DFT results

Compound	Symmetry	System	Functional	Remark	Result
Li-substituted CdTe (F-43m, 3.12% Li occupancy on the Cd site, 4.5×10²⁰ cm⁻³)	-	periodic array of neutral dopants, at the undoped r2SCAN+rVV10 lattice, no spin-orbit coupling	DFT (r2SCAN)	not checked against measurements	Fermi level position below the valence band maximum 0.121 eV; depth of E_F below the CB edge 1.394 eV
bare W(110) substrate	-	ordered monolayer of C6H6O (R-OH → RO* + ½ H2, R = phenyl), 4.04 molecules per nm², 2 per cell	rev-vdW-DF2	not checked against measurements; a ring has leant over, and binds through its carbons	reaction energy per molecule relative to the uncoated surface and gas-phase molecules (negative = favorable) -2.24 eV; area-normalized reaction energy with respect to the uncoated substrate and the vapor (negative values favorable) -9.1 eV/nm²
SiO₂(101) (α-cristobalite, 4.9 single silanols/nm²)	-	band of the C-C stretch of CH3 bonded to C (mixed with the C-C stretch of CH2 bonded to C and Si; one mode per cell) at the reacting site after the step O-H* + Si(nPr)Cl3 → O-Si(nPr)Cl2* + HCl, 1.6 nm² cell	DFT-PBEsol	the product may have lower forms	avg. bond length (stretching bonds) 1.521 Å
HCHO* dissociation to CH₂* + O* on O/Ru(0001) with an initial coverage of 11.8 O atoms/nm²	-	1.02 nm² cell	r2SCAN+rVV10//rev-vdW-DF2	the same calculation in rev-vdW-DF2 missed its lab check on clean surfaces' barriers; the barrier may be too high, as the path starts above the reactants' lowest state; the layer rearranges into a higher form than its reference, and a lower one may exist	activation barrier relative to the adsorbed reactant 1.32 eV; reverse barrier referenced to the products adsorbed separately 1.36 eV; E_TS − E(gas-phase reactant) 0.54 eV; ΔE_TS relative to the clean surface (gas-phase reference for both) 1.26 eV
adsorbate-free Mo(110)	-	W atom (bonded to 5 Cl, and to 2 Mo of the surface) of intact adsorbed WCl5, coverage 0.89 per nm²	RPBE ΔSCF on r2SCAN+rVV10 geometries	its lab check passed, but had no case like this; its calibration, in a metal, may not carry over; at best metastable, as a reacted form is lower; less sure for a transition metal in a compound	W 4f7/2 core-level binding energy relative to E_F (calibrated against one experimental peak) 31.65 eV
reaction Ta(CH3)3Cl2(g) + H2(g) + NH3(g) → TaN(s) + 3 CH4(g) + 2 HCl(g)	-	-	rev-vdW-DF2	this method missed its lab check, putting depositions too far uphill	ΔE_elec of reaction -2.67 eV; Gibbs free energy change at 200 °C for gaseous reactants and products each at 1 bar -3.57 eV; Gibbs free energy change at 300 °C for gaseous reactants and products each at 1 bar -3.74 eV; Gibbs free energy change at 400 °C for gaseous reactants and products each at 1 bar -3.91 eV
the reaction Si2H6* → 2 SiH3* on Rh(211) precovered with 1.7 acac per nm²	-	1.78 nm² cell, acac: acetylacetonate	optB88-vdW//rev-vdW-DF2	not checked against measurements; it may split as it lands; an adsorbed state may be short-lived	reaction energy at infinite separation of the adsorbed species -3.66 eV
solid Co(hfac)2(H2O)2	-	molecular crystal, space group C2/c, 2 formula units per primitive cell	rev-vdW-DF2	the crystal has an imaginary mode	average Co–O bond length 2.051 Å; smallest intermolecular O–H separation 1.76 Å; smallest intermolecular F–H separation 2.32 Å; smallest intermolecular C–H separation 2.69 Å; smallest intermolecular Co–O separation 3.66 Å
Ni	Fm3̄m, No. 225	isolated 1.84 nm thick (110) slab, 15 atomic layers	DFT-PBEsol	-	geometry-optimised interlayer separation (layers 1 and 2 from the top) 1.099 Å; geometry-optimised interlayer separation (layers 2 and 3 from the top) 1.260 Å; geometry-optimised interlayer separation (layers 3 and 4 from the top) 1.226 Å
monoclinic HfO2	P21/c	Sr on Hf's site, charge -1, spin 1/2, about C1 symmetry, nucleus: Hf with 7 O at 1.97 to 2.30 Å, 2.09 Å from the atom with the most spin	PBEsol on HSE06 geometries	this charge is never the stable one; the isotropic part lacks core polarization	¹⁷⁷Hf Fermi contact hyperfine interaction -15.4 MHz; dipolar ¹⁷⁷Hf hyperfine coupling constant T (A∥ = a_iso + 2T) -0.99 MHz
amorphous As2Se3	-	one CO2 molecule, at one cell's lowest site, centred 2.96 Å from the nearest atom of the undisturbed glass, closest contact O to As 3.15 Å, at rest	r2SCAN+rVV10	a learned potential made the glass	7th highest harmonic normal-mode frequency of the gas species with the glass network fixed 80 cm⁻¹; 8th highest harmonic normal-mode frequency of the gas species with the glass network fixed 70 cm⁻¹; 9th highest harmonic normal-mode frequency of the gas species with the glass network fixed 40 cm⁻¹
a-HfO₂-coated a-InGaZnO₄	-	model's 4 O atoms bonded to two Hf, one In and one Zn in the amorphous HfO2 in a stack	PBEsol on HSE06 geometries	atoms' shifts narrowly missed their lab check; one small model of the interface	average initial-state O 1s core-level shift relative to the mean binding energy inside the amorphous HfO₂ 0.32 eV; lowest initial-state shift ΔE_B of the O 1s level relative to its mean in the interior of the amorphous HfO₂ 0.13 eV; highest O 1s core-level BE shift excluding final-state effects, referenced to the mean line inside the amorphous HfO₂ 0.60 eV
dissociation of adsorbed SiF₃N(CH₃)₂ into adsorbed SiF₂N(CH₃)₂ and F on Ni/Si-terminated NiSi(010) (b < a < c setting)	-	-	optB88-vdW//rev-vdW-DF2	the same calculation in rev-vdW-DF2 missed its lab check	activation barrier relative to the adsorbed reactant 0.38 eV; E_TS − E(gas-phase reactant) -0.24 eV
monoclinic ZrO2	P21/c	C on O's site next to Hf on Zr's site, charge +3, spin 1/2, on the O site with 3 Zr at a mean 2.09 Å, about C1 symmetry	hybrid DFT (HSE06)	-	integrated spin density summed over all C sites 0.52 electrons; integrated spin density summed over all Hf sites 0.05 electrons; integrated spin density summed over all O sites 0.29 electrons; integrated spin density summed over all Zr sites 0.14 electrons
InGaZnO4	P2/m	W on Ga's site, Ga and Zn ordered in rows, charge +2, spin 1/2, about Cs symmetry, nucleus: Ga with 4 O at 1.87 to 1.92 Å, 3.26 Å from the atom with the most spin	DD-PBE0 on HSE06 geometries	sensitive to the k-mesh; the isotropic part lacks core polarization	Fermi contact term for ⁶⁹Ga 173 MHz; b(⁶⁹Ga) (axial hf term, A∥ = a + 2b) 4.38 MHz
clean wz-ZnO(101̄0) surface	-	ordered monolayer of the carboxylic acid C12H25NO2 (R-COOH → RCOO* + H*, R = 11-aminoundecyl, H* on a surface anion), 2.98 molecules per nm², 1 per cell	rev-vdW-DF2	this kind of calculation missed its lab check	film thickness from the topmost atom of the uncoated substrate to the topmost atom of the monolayer, ignoring hydrogen 10.3 Å